Computed values

Compound, Space group, Method, Result
UIr2Zn20, Fd-3m, DFT (r2SCAN), U spin moment magnitude (with SOC) 2.12 Bohr magnetons; net spin moment with SOC 2.24 μB per formula unit
Nb2PtSe6, C2/m, r²SCAN+rVV10, Nb spin moment magnitude (with SOC) 0.25 Bohr magnetons